crystal & space group & case & method & remark & result \\
\hline
Br$_4$OW & I4 & temp. 600 K & r2SCAN+rVV10 & - & lattice thermal conductivity along the a axis 0.42 W/mK; κ$_L$,b 0.42 W/mK; κ$_L$,c 3.0 W/mK \\
MnPS$_3$ & P$\bar{3}$1m & temp. 600 K & r2SCAN+rVV10 & - & phonon thermal conductivity 2.3 W/mK; isotopically pure lattice thermal conductivity 2.3 W/mK; phonon thermal conductivity for a grain size of 100 nm 1.8 W/mK; lattice heat diffusivity 1.2 mm²/s; ρc_v 1.94 MJ/(m³ K); anharmonic phonon line width in % of frequency (heat-capacity-weighted average) 4.4 \\
KNaReH9 & Pnma & at 300 K & r2SCAN & - & lattice thermal conductivity along the a axis 2.2 W/mK; κ$_L$,b 2.2 W/mK; κ$_L$,c 2.0 W/mK \\
MnO$_6$TeZn & P$\bar{3}$1c & temp. 600 K & r2SCAN+U & - & lattice thermal conductivity along the a axis 4.7 W/mK; κ$_L$,b 4.7 W/mK; κ$_L$,c 2.6 W/mK \\
BaP & Pbca & at 600 K & r2SCAN+rVV10 & - & phonon thermal conductivity 1.2 W/mK; isotopically pure lattice thermal conductivity 1.2 W/mK; phonon thermal conductivity for a grain size of 100 nm 0.99 W/mK; lattice heat diffusivity 0.95 mm²/s; ρc_v 1.26 MJ/(m³ K); anharmonic phonon line width in % of frequency (heat-capacity-weighted average) 5.5 \\
BBa$_3$O$_3$Sb & P6$_3$/mmc & temp. 600 K & r2SCAN+rVV10 & - & lattice thermal conductivity along the a axis 1.1 W/mK; κ$_L$,b 1.1 W/mK; κ$_L$,c 0.96 W/mK \\
Be$_3$P$_2$ & P4$_2$/nmc & temp. 300 K & r2SCAN & - & lattice thermal conductivity along the a axis 20 W/mK; κ$_L$,b 20 W/mK; κ$_L$,c 15 W/mK \\
R-MnO$_2$ & - & temp. 600 K & r2SCAN+U & - & lattice thermal conductivity along the a axis 18 W/mK; κ$_L$,b 46 W/mK; κ$_L$,c 16 W/mK \\
Li4Ca(BO3)2 & Pnnm & at 300 K & r2SCAN & - & lattice thermal conductivity along the a axis 3.8 W/mK; κ$_L$,b 4.1 W/mK; κ$_L$,c 5.3 W/mK \\
FeSe$_4$V$_2$ & Cm & temp. 600 K & r2SCAN & - & phonon thermal conductivity 1.5 W/mK; isotopically pure lattice thermal conductivity 1.5 W/mK; phonon thermal conductivity for a grain size of 100 nm 1.2 W/mK; lattice heat diffusivity 0.69 mm²/s; ρc_v 2.12 MJ/(m³ K); anharmonic phonon line width in % of frequency (heat-capacity-weighted average) 3.9 \\
AlMnPtTi & F$\bar{4}$3m & temp. 600 K & r2SCAN & - & phonon thermal conductivity 8.4 W/mK; isotopically pure lattice thermal conductivity 8.5 W/mK; phonon thermal conductivity for a grain size of 100 nm 5.7 W/mK; lattice heat diffusivity 2.8 mm²/s; ρc_v 2.96 MJ/(m³ K); anharmonic phonon line width in % of frequency (heat-capacity-weighted average) 0.95 \\
CaSe$_3$Sr$_2$ & Immm & temp. 600 K & r2SCAN+rVV10 & - & phonon thermal conductivity 4.3 W/mK; isotopically pure lattice thermal conductivity 4.3 W/mK; phonon thermal conductivity for a grain size of 100 nm 3.1 W/mK; lattice heat diffusivity 3.0 mm²/s; ρc_v 1.42 MJ/(m³ K); anharmonic phonon line width in % of frequency (heat-capacity-weighted average) 2.4 \\
NiInTeO6 & P42nm & at 600 K & r2SCAN+U & - & lattice thermal conductivity along the a axis 4.2 W/mK; κ$_L$,b 4.2 W/mK; κ$_L$,c 4.1 W/mK \\
PbGe(PO4)2 & C2/c & at 300 K & r2SCAN & - & phonon thermal conductivity 1.5 W/mK; isotopically pure lattice thermal conductivity 1.5 W/mK; phonon thermal conductivity for a grain size of 100 nm 1.4 W/mK; lattice heat diffusivity 0.68 mm²/s; ρc_v 2.16 MJ/(m³ K); anharmonic phonon line width in % of frequency (heat-capacity-weighted average) 3.3 \\
CaS$_4$Sc$_2$ & Pnma & temp. 600 K & r2SCAN & - & phonon thermal conductivity 1.8 W/mK; isotopically pure lattice thermal conductivity 1.8 W/mK; phonon thermal conductivity for a grain size of 100 nm 1.6 W/mK; lattice heat diffusivity 0.93 mm²/s; ρc_v 1.95 MJ/(m³ K); anharmonic phonon line width in % of frequency (heat-capacity-weighted average) 4.0 \\
AlCuMg$_2$Se$_4$ & I$\bar{4}$2m & temp. 600 K & r2SCAN & - & lattice thermal conductivity along the a axis 2.4 W/mK; κ$_L$,b 2.4 W/mK; κ$_L$,c 2.5 W/mK \\
AsFeP & P2$_1$/c & temp. 300 K & r2SCAN & - & phonon thermal conductivity 32 W/mK; isotopically pure lattice thermal conductivity 33 W/mK; phonon thermal conductivity for a grain size of 100 nm 17 W/mK; lattice heat diffusivity 13 mm²/s; ρc_v 2.57 MJ/(m³ K); anharmonic phonon line width in % of frequency (heat-capacity-weighted average) 0.26 \\
alpha-O$_2$Te & - & temp. 600 K & r2SCAN & - & phonon thermal conductivity 1.8 W/mK; isotopically pure lattice thermal conductivity 1.8 W/mK; phonon thermal conductivity for a grain size of 100 nm 1.7 W/mK; lattice heat diffusivity 0.71 mm²/s; ρc_v 2.57 MJ/(m³ K); anharmonic phonon line width in % of frequency (heat-capacity-weighted average) 6.8 \\
ordered Cd$_{0.5}$Zn$_{0.5}$SnSb$_2$ & I$\bar{4}$ & temp. 300 K & r2SCAN+rVV10 & - & lattice thermal conductivity along the a axis 7.2 W/mK; κ$_L$,b 7.2 W/mK; κ$_L$,c 6.9 W/mK \\
Al$_3$CrMg$_2$S$_8$ & R$\bar{3}$m & temp. 600 K & r2SCAN & - & phonon thermal conductivity 5.8 W/mK; isotopically pure lattice thermal conductivity 5.9 W/mK; phonon thermal conductivity for a grain size of 100 nm 4.0 W/mK; lattice heat diffusivity 2.8 mm²/s; ρc_v 2.12 MJ/(m³ K); anharmonic phonon line width in % of frequency (heat-capacity-weighted average) 2.5 \\
B$_4$Cr$_3$LaO$_{12}$ & R32 & temp. 300 K & r2SCAN+U & - & lattice thermal conductivity along the a axis 8.9 W/mK; κ$_L$,b 8.9 W/mK; κ$_L$,c 8.2 W/mK \\
Cs2K2RuO4 & C2/m & at 300 K & r2SCAN & - & phonon thermal conductivity 1.4 W/mK; isotopically pure lattice thermal conductivity 1.4 W/mK; phonon thermal conductivity for a grain size of 100 nm 1.1 W/mK; lattice heat diffusivity 0.81 mm²/s; ρc_v 1.69 MJ/(m³ K); anharmonic phonon line width in % of frequency (heat-capacity-weighted average) 5.0 \\
HgZnS2 & P-4m2 & at 300 K & r2SCAN & - & lattice thermal conductivity along the a axis 2.9 W/mK; κ$_L$,b 2.9 W/mK; κ$_L$,c 1.3 W/mK \\
Cu2Ge2AsP3 & C2 & at 600 K & r2SCAN & metallic, and in good metals electrons carry most of the heat; the lattice part leaves out scattering by electrons, so may be too high & phonon thermal conductivity 7.0 W/mK; isotopically pure lattice thermal conductivity 7.0 W/mK; phonon thermal conductivity for a grain size of 100 nm 4.0 W/mK; lattice heat diffusivity 3.3 mm²/s; ρc_v 2.10 MJ/(m³ K); anharmonic phonon line width in % of frequency (heat-capacity-weighted average) 2.4 \\
BaF$_2$O$_5$TeW & P2$_1$/c & temp. 300 K & r2SCAN & - & lattice thermal conductivity along the a axis 0.72 W/mK; κ$_L$,b 1.0 W/mK; κ$_L$,c 1.5 W/mK \\
FMnSbSr & P4/nmm & temp. 300 K & r2SCAN & - & lattice thermal conductivity along the a axis 4.4 W/mK; κ$_L$,b 4.4 W/mK; κ$_L$,c 3.0 W/mK \\
As$_2$NiO$_4$ & P4$_2$/mbc & temp. 600 K & r2SCAN+U & - & lattice thermal conductivity along the a axis 2.6 W/mK; κ$_L$,b 2.6 W/mK; κ$_L$,c 4.5 W/mK \\
CrCu$_2$GaO$_4$ & P$\bar{3}$m1 & temp. 300 K & r2SCAN+U & - & lattice thermal conductivity along the a axis 33 W/mK; κ$_L$,b 33 W/mK; κ$_L$,c 54 W/mK \\
melilite-type Be$_2$Dy$_2$GeO$_7$ & - & temp. 300 K & r2SCAN & - & lattice thermal conductivity along the a axis 4.9 W/mK; κ$_L$,b 4.9 W/mK; κ$_L$,c 6.2 W/mK \\
BiCoRuO6 & P312 & at 300 K & r2SCAN+U & metallic, and in good metals electrons carry most of the heat; the lattice part leaves out scattering by electrons, so may be too high & phonon thermal conductivity 4.9 W/mK; isotopically pure lattice thermal conductivity 4.9 W/mK; phonon thermal conductivity for a grain size of 100 nm 3.8 W/mK; lattice heat diffusivity 1.8 mm²/s; ρc_v 2.72 MJ/(m³ K); anharmonic phonon line width in % of frequency (heat-capacity-weighted average) 1.7 \\
AgInSe$_3$Zn & Cm & temp. 300 K & r2SCAN+rVV10 & - & lattice thermal conductivity along the a axis 1.2 W/mK; κ$_L$,b 1.8 W/mK; κ$_L$,c 1.1 W/mK \\
jacobsite (Fe$_2$MnO$_4$) & - & temp. 300 K & r2SCAN+U & - & phonon thermal conductivity 17 W/mK; isotopically pure lattice thermal conductivity 18 W/mK; phonon thermal conductivity for a grain size of 100 nm 8.1 W/mK; lattice heat diffusivity 6.0 mm²/s; ρc_v 2.93 MJ/(m³ K); anharmonic phonon line width in % of frequency (heat-capacity-weighted average) 1.9 \\